Calculated properties

Compound & Space group & Case & Functional & Remark & Result \\
\hline
B₅Sb₃As₂ & Imm2 & - & r²SCAN & - & direction-averaged hole mass mh (harmonic mean) 0.218 m_e \\
YSc₃InN₅ & Cm & +3.6% uniaxial strain along [010] & PBE & - & direction-averaged hole mass mh (harmonic mean) 0.544 m_e \\
Al₃P₂As & I4̄m2 & - & vdW-DF2 & - & direction-averaged hole mass mh (harmonic mean) 0.303 m_e; G_VRH 44.59 GPa; E_Hill 109.3 GPa; stiffness matrix element C11 134.1 GPa; stiffness matrix element C12 19.53 GPa \\
scheelite-type lutetium vanadate & - & - & PBEsol & - & direction-averaged hole mass mh (harmonic mean) 1.999 m_e \\
ordered Mg₀.₅Cd₀.₅S & R3m & +1% biaxial strain in the (0001) plane & RPBE & - & direction-averaged hole mass mh (harmonic mean) 0.508 m_e; E_strain 1.446 meV/atom; mean in-plane stress σ∥ (positive = tensile) 0.866 GPa \\
WSSe & - & sheet, +4% uniaxial strain along a shortest lattice vector, other dimensions held & PBEsol & doubtful & direction-averaged hole mass mh (harmonic mean) 2.432 m_e \\
ordered Ge₀.₇₅Si₀.₂₅O₂ & Immm & - & LDA & - & direction-averaged hole mass mh (harmonic mean) 1.240 m_e \\
HgBe₄Te₅ & I4̄ & - & vdW-DF-cx & - & direction-averaged hole mass mh (harmonic mean) 0.285 m_e \\
Cd₃Br₄Cl₂ & P1̄ & -2.4% biaxial strain in the (100) plane & rev-vdW-DF2 & doubtful & direction-averaged hole mass mh (harmonic mean) 1.167 m_e \\
Zn5S4Se & R3m & - & PBEsol & - & direction-averaged hole mass mh (harmonic mean) 0.389 m_e \\
InAlO₃ & R32 & +0.75% uniaxial strain along [0001] & PBEsol & doubtful & direction-averaged hole mass mh (harmonic mean) 1.706 m_e \\
TiSi4C5 & I-4m2 & - & PBE & - & direction-averaged hole mass mh (harmonic mean) 0.624 m_e; G_VRH 108.7 GPa; E_Hill 275.8 GPa; stiffness matrix element C11 433.2 GPa; stiffness matrix element C12 32.23 GPa \\
ordered Ge₀.₅Si₂.₅N₄ & I4̄ & -2% biaxial strain in the (110) plane & r²SCAN & doubtful & direction-averaged hole mass mh (harmonic mean) 1.319 m_e; E_strain 15.06 meV/atom \\
In₃Al₃PAs₅ & P3m1 & +3% biaxial strain in the (0001) plane & LDA & - & direction-averaged hole mass mh (harmonic mean) 0.095 m_e; mean in-plane stress σ∥ (positive = tensile) 3.904 GPa \\
ordered InSe₀.₂₅S₀.₇₅ & Pm & - & PBE & doubtful: it relaxed to a cell whose proportions differ from the given one's by over 8% & direction-averaged hole mass mh (harmonic mean) 0.697 m_e \\
ordered Sc₀.₅Al₀.₅N & R3m & +1.5% biaxial strain in the (10-10) plane, other dimensions held & mBJ & doubtful: the k-points may have missed a band edge, or a crossing of bands & direction-averaged hole mass mh (harmonic mean) 2.507 m_e \\
ordered W₀.₅Mo₀.₅S₂ & - & sheet, +1% uniaxial strain in its plane, at right angles to a shortest lattice vector & PBE & - & direction-averaged hole mass mh (harmonic mean) 0.479 m_e \\
bulk Janus 3R-MoSSe & - & -2% biaxial strain in the (0001) plane & GLLB-SC & - & direction-averaged hole mass mh (harmonic mean) 0.955 m_e \\
InGaAl2N4 & P3m1 & +2% biaxial strain in the (11-20) plane, other dimensions held & PBE & - & direction-averaged hole mass mh (harmonic mean) 0.688 m_e \\
LiAg₃Cl₄ & C2/m & +3% biaxial strain in the (001) plane, other dimensions held & PBE+D3(BJ) & doubtful: the differences between the cells may be largely numerical noise or rounding & direction-averaged hole mass mh (harmonic mean) 1.119 m_e \\
tantalum(V) oxide (Ta₂O₅) & Pmm2 & +0.5% uniaxial strain along [001] & PBEsol & - & direction-averaged hole mass mh (harmonic mean) 1.868 m_e; E_strain 0.290 meV/atom; uniaxial stress (tension positive) 1.603 GPa \\
NaLaZr2O6 & I-42m & - & PBEsol & - & direction-averaged hole mass mh (harmonic mean) 1.248 m_e \\
TiCo₃O₆ & R3 & - & PBE & doubtful: the gap is so narrow that the bands may be inverted & direction-averaged hole mass mh (harmonic mean) 3.768 m_e \\
AlB₂N₂P & P3m1 & - & PBE & - & direction-averaged hole mass mh (harmonic mean) 0.380 m_e; G_VRH 127.4 GPa; E_Hill 316.3 GPa; stiffness matrix element C11 357.6 GPa; stiffness matrix element C12 159.8 GPa \\
BeZn2S2Se & P3m1 & - & PBEsol+D3(BJ) & - & direction-averaged hole mass mh (harmonic mean) 0.381 m_e \\
chalcopyrite magnesium silicon diphosphide & I4̄2d & - & PBEsol & - & direction-averaged hole mass mh (harmonic mean) 0.338 m_e \\
ordered Hf₀.₅Zr₀.₅GeO₄ & P2 & - & r²SCAN & - & direction-averaged hole mass mh (harmonic mean) 1.663 m_e \\
In₂Au₂O₃S₃ & C2 & - & r²SCAN & - & direction-averaged hole mass mh (harmonic mean) 0.844 m_e \\
AlGaS2Te & Imm2 & - & LDA & - & direction-averaged hole mass mh (harmonic mean) 1.492 m_e \\
ordered Na₀.₅K₀.₅Ta₀.₅Nb₀.₅O₃ & R3 & - & LDA & doubtful & direction-averaged hole mass mh (harmonic mean) 1.966 m_e \\
NaCuBr₂ & P4/mmm & - & LDA & doubtful: the gap is so narrow that the bands may be inverted & direction-averaged hole mass mh (harmonic mean) 0.671 m_e \\
beta-YDS & - & +3% uniaxial strain along [001], other dimensions held & PBEsol & - & direction-averaged hole mass mh (harmonic mean) 2.924 m_e; E_strain 6.450 meV/atom; uniaxial stress (tension positive) 5.659 GPa \\